Calculated properties

CaP6 in Pm-3m by DFT-LDA → formation enthalpy 0.62 eV per atom